Computed values

Compound, Symmetry, Case, Functional, Result
RaHfSe3, "Pnma, orthorhombic", -, r2SCAN+rVV10, net spin moment 0.00 Bohr magnetons per atom
SmFe2Si2, "I4/mmm, tetragonal", -, r2SCAN, ΔHf -0.56 eV/atom
Sr2Pd2Zn, "Immm, orthorhombic", (013) facet, r2SCAN, E_surf 0.75 J/m2
Cs3Ti8O16, "C2/m, monoclinic", -, r2SCAN, average surface energy of the equilibrium crystal shape 0.29 J/m2; area fraction of the dominant facet family in the Wulff shape 64 %; ECS flatness 4.02; equilibrium crystal shape (ECS) elongation 1.64; sphericity of the Wulff shape 0.60; ΔEf (5 nm particle) -3.009 eV/atom
CaTi3O7, P21/m, -, r2SCAN, net spin moment 0.00 Bohr magnetons per atom
Sr4BeSb2Te2, "Pccm, orthorhombic", -, r2SCAN+rVV10, average surface energy of the equilibrium crystal shape 0.46 J/m2; area fraction of the dominant facet family in the Wulff shape 36 %; ECS flatness 1.07; equilibrium crystal shape (ECS) elongation 1.2; sphericity of the Wulff shape 0.81; ΔEf (5 nm particle) -1.265 eV/atom
K3Rh9In3Sn8, "Pmm2, orthorhombic", -, r2SCAN+rVV10, crystal density 7.17 g/cm^3; formation energy with respect to competing phases 110 meV atom⁻¹; cohesive energy 4.31 eV/atom; density of states at the Fermi energy 0.53 per eV per atom
NaAgSiS3, "P21, monoclinic", no spin, r2SCAN+rVV10, crystal density 3.30 g/cm^3; cohesive energy 3.87 eV/atom